Formula & Case & Theory & Remark & Result \\
\hline
structurally distorted (100)-oriented cubic TaN with a bare surface & In atom (bonded to 3 C, and to N of the surface) of intact adsorbed InMe3, coverage 0.65 per nm² & r2SCAN on r2SCAN+rVV10 geometries & the thin slab distorts; the surface is metastable, as it has a lower form; at best metastable, as a reacted form is lower & ground-state Bader charge of In 1.25 e; In Bader charge (core-hole state, incl. hole charge) 1.55 e; increase in the adsorbate's Bader electron population with the core hole (an overestimate of the charge transfer) 0.51 \\
In atom dissolved interstitially in amorphous Ru37Ta37N26 & relaxed from the largest voids, mean over sites & DFT (r2SCAN) & a learned potential made the glass & net Bader charge on In at the saddle point of the lowest-barrier jump 0.15 e; atoms-in-molecules (AIM) volume of In at the saddle of the easiest diffusion jump 18.7 Å3; magnetic moment of In at the easiest hop's saddle 0 Bohr magnetons; distance from In to its nearest atom at the easiest hop's saddle 2.46 angstrom \\
an extra In atom in amorphous Ta50C25N25 & relaxed from the largest voids, mean over sites & DFT (r2SCAN) & a learned potential made the glass & net Bader charge on In in the relaxed resting position 0.27 e; Bader volume of In at rest 17.2 Å3; magnetic moment on In at its relaxed site 0 Bohr magnetons; distance from In to its nearest neighbor at rest 2.22 angstrom \\
bare InP(110) & surface In atom (bonded to 3 P, and to Cl of the adsorbate; 0.3 Å below the adsorbate-free surface's top heavy atom) beside reacted Si2Cl6 (split into Cl5Si2 (on P) and Cl (on In)), coverage 0.68 per nm² & r2SCAN on r2SCAN+rVV10 geometries & other products may be lower & ground-state Bader charge of In 1.09 e; In Bader charge (core-hole state, incl. hole charge) 1.28 e \\